Computed values

According to r2SCAN+rVV10, a free-standing (001) slab of polar orthorhombic (Pca21) Hf0.5Zr0.5O2 with 2 cation layers (polar along c, Hf and Zr ordered in alternate layers, positive face carrying 1 extra OH⁻ and negative face 1 extra H⁺ per 26 Å²) (remark: not checked against measurements; it may have no barrier to the lower form; only metastable) has a surface stress along the 5.04 Å cell edge (tensile positive) of 1.18 N/m, a surface stress perpendicular to the 5.04 Å cell edge (tensile positive) of -0.71 N/m and an unsigned shear surface stress along the cell's 5.04 Å side of 2.50 N/m. At the DFT-HSE06 level, the point defect Te_O in beta-gallium sesquioxide (O site with Ga coordination number 4 and average bond distance 2.01 Å, supercell moment 0 μB for charge +6, 1 μB for charge +5, metastable atomic arrangement for charge +5) (remark: it has rearranged away from the named sites; the same atoms are lower as another defect; one charge is never the lowest (negative U); an unsure charge correction; such energies were too low in their lab check) shows a vertical optical ionization energy, electron to the conduction band, initial charge state +5 of 4.20 eV. At the TASK on r2SCAN geometries level, GaAs (F-43m) with Ge on 1.56% of the As sites (3.4×10²⁰ cm⁻³) (periodic array of neutral dopants, at the undoped r2SCAN lattice, no spin-orbit coupling) (remark: not checked against measurements) shows a ratio of free-hole concentration to dopant concentration of 1. According to rev-vdW-DF2, CNH2* dissociation into NH2* and C* on Cu(111) (remark: this method missed its lab check) has an ETS − EIS, with the adsorbed reactant as initial state of 2.39 eV.